Calculated properties

According to LAK on r²SCAN geometries, an O atom (bonded to 3 In at 2.07 to 2.14 Å) in amorphous InGaZnO4 (cooled at 270 K/ps) (defect-free, quenched sample 2) (remark: such values missed their lab check; a learned potential made the glass) has a ¹⁷O QCC (C_Q) of 5.17 MHz. According to r²SCAN, an O atom (bonded to 3 In; 3.37 Å from the defect) at an O vacancy (charge 0; the missing O was bonded to 4 In; nearest metals In at 1.7 Å, In at 2.3 Å, In at 2.6 Å, In at 2.7 Å and Ga at 3.4 Å) in amorphous multicomponent oxide with In, Ga and Zn cations in a mole ratio of 10:1:1 (remark: such values missed their lab check; a learned potential made the glass; it may ionize in a larger cell) has a ¹⁷O QCC (C_Q) of 4.79 MHz and a quadrupolar asymmetry parameter η$_{Q}$ of 0.64. According to r²SCAN, an O atom (bonded to 4 In; 2.56 Å from the defect) at interstitial H (charge -1; as a hydroxyl; nearest metals Zn at 2.5 Å, In at 2.7 Å, In at 2.7 Å, In at 2.9 Å and Ga at 3.1 Å) in amorphous multicomponent oxide with In, Ga and Zn cations in a mole ratio of 4:2:3 (remark: such values missed their lab check; a learned potential made the glass; it may ionize in a larger cell; metals trap two of the electrons, and in HSE06 such forms are almost never as stable as charge +1) has a ¹⁷O QCC (C_Q) of -2.18 MHz and a quadrupolar asymmetry parameter η$_{Q}$ of 0.22.